Simulation summary

| Formula | Symmetry | Case | Functional | Remark | γ_surf [J/m²] |
|---|---|---|---|---|---|
| YSc2N3 | P-3m1 | (10-10) surface, 5.6-Å-thick slab | DFT (LDA) | - | 3.36 |
| In2GaN3 | Cmc21 | (100) surface, 10.4-Å-thick slab | DFT-PBEsol | doubtful: it includes the strain energy of another functional's geometry | 1.54 |
| GeSi2N4 | P21/m | (010) surface, 7.4-Å-thick slab | PBE+D3(BJ) | doubtful: it includes the strain energy of another functional's geometry | 2.74 |
| HfZr5N6 | C2/m | (010) surface, 4.8-Å-thick slab | DFT-PBE | doubtful: it includes the strain energy of another functional's geometry | 2.64 |
| Ag4Al | R-3m | (10-11) surface, 5.0-Å-thick slab | DFT-r2SCAN | - | 0.97 |
| BiSI | Pnma | (010) surface, 4.2 Å film | DFT-PBE | - | 0.13 |
| chalcopyrite AgGaS2 | - | (110) surface, 8.2-Å-thick slab | DFT (LDA) | doubtful: it includes the strain energy of another functional's geometry | 0.55 |
| NaCl-type LiH | - | (110) surface, 5.6-Å-thick slab | PET-OMat-S (machine-learned potential) | - | 0.71 |